| Crystal | Symmetry | Case | Functional | Volume [Å^3/atom] |
|---|---|---|---|---|
| SrGaTaO₅ | C2/c, no. 15 | +0.75% uniaxial strain along [010] | hybrid DFT (HSE06) | 13.8 |